HISS run on Ag3InCu2Sn2 (#38), on the lattice of Ag3AuCu2Sn2 (remark: doubtful: differences from other cells or methods may come from unequal k-meshes, smearings or other settings) finished: D(E) averaged from about 0.2 eV below to about 0.2 eV above EF = 0.222 states/eV per atom
GGA-PBEsol run on Zn2Ge2P3As (#5) finished: ΔHf = -0.19 eV/atom
MACE-MPA-0 (machine-learned potential) run on MgGa3O (#221) finished: ΔHf = -0.41 eV/atom
GGA-PBEsol run on ordered Mg0.4Zn0.6O (#44) finished: directionally averaged hole effective mass (harmonic mean) = 1.207 mₑ, GH = 41.72 GPa, VRH-averaged elastic modulus E = 113.4 GPa, Poisson's ratio (Voigt–Reuss–Hill average) = 0.359, vL (polycrystal) = 6.442 km s⁻¹, transverse sound velocity vt of the polycrystalline aggregate = 3.024 km s⁻¹
GGA-PBEsol run on Ga4SnO8 (#12) finished: ΔHf = -1.88 eV/atom
r²SCAN+D3(BJ) run on Li4CuPBrCl (#44) finished: theoretical direct gap Eg,dir = 1.231 eV
HISS+SOC run on Pt2CdGa (#123) finished: D(E) averaged from about 0.2 eV below to about 0.2 eV above EF = 0.199 states/eV per atom, ⟨vF⟩ = 9.901 10⁵ m/s
r²SCAN run on Ti3RuCN3 (#99), on the lattice of Ti3NbCN3 finished: mean nearest-neighbour distance = 2.065 Å, average distance from the Ru site to its 6 nearest neighbors = 2.171 Å
EAM (force field) run on MoPd5 (#65) finished: GH = 35.27 GPa, VRH-averaged elastic modulus E = 98.57 GPa, Poisson's ratio (Voigt–Reuss–Hill average) = 0.398, vL (polycrystal) = 4.268 km s⁻¹, transverse sound velocity vt of the polycrystalline aggregate = 1.760 km s⁻¹, Debye temperature from elastic constants = 239.0 K
MACE-MPA-0 (machine-learned potential) run on Al4Se3S2 (#12) (remark: without LO-TO splitting) finished: maximum zone-center phonon frequency (no LO-TO splitting) = 329 cm-1
HSE run on In4GaP4Sb (#160) finished: cell volume per atom = 26.3 Å³/atom
SevenNet-l3i5 (machine-learned potential) run on Ca2N2S (#15) (remark: without LO-TO splitting) finished: maximum zone-center phonon frequency (no LO-TO splitting) = 1673 cm-1
LDA (VWN) run on LuGeS (#129) finished: D(E) averaged from about 0.2 eV below to about 0.2 eV above EF = 0.295 states/eV per atom
N12 run on kotulskite (palladium monotelluride) (#194), +1% biaxial strain in the (0001) plane, other dimensions held finished: theoretical energy gap = 0.00 eV; vs lab value: unstrained PdTe (NiAs type, P63/mmc): band gap = 0 eV (a metal, no gap)
r²SCAN run on YCuIn3 (#107) finished: basal-plane resistivity due to electron-phonon scattering at 300 K = 14.63 μΩ·cm, phonon-limited resistivity along the c axis at 300 K = 43.82 μΩ·cm, λe-ph = 0.241, electronic mean free path at T = 300 K = 15.44 nm
r²SCAN+D3(BJ) run on Nb3SeTe8 (#12), +3.38% shear strain between [100] and [010] (remark: without LO-TO splitting) finished: maximum zone-center phonon frequency (no LO-TO splitting) = 241 cm-1